Simulation summary

| Crystal | System | Functional | Remark | Formation energy of the final state from the neutral site and gas-phase H₂O [eV] |
|---|---|---|---|---|
| regular C-O bond near the interface of SiO₂ on 4H-SiC(11̄00) | 0.4 Å into the amorphous SiO2 from interface 1, total charge 0, reaction: C-O + H2O → C-OH + H-O | RPBE | one path at one site in one model; may include a change elsewhere in the stack; the products have a lower arrangement; not checked against measurements | 1.64 |
| near-interfacial oxygen vacancy in the GeO₂/Ge(001) system | 1.9 Å into the amorphous GeO2 from interface 1, total charge 0, reaction: Ge-Ge + H2O → Ge-OH + H-Ge | r2SCAN meta-GGA | one path at one site in one model; may include a change elsewhere in the stack; the products have a lower arrangement; not checked against measurements | 0.31 |